{"formula": "In on Al's site near the interface of amorphous Al2O3 on amorphous InGa3Zn2O8", "case": "1.3 Å into the amorphous Al2O3 from interface 2, at a site bonded to 4 O", "xc": "HISS", "remark": "one site in one model; shallow levels aren't counted", "lowest-formation-energy charge state across the whole amorphous InGa3Zn2O8 band gap [e]": 0.00}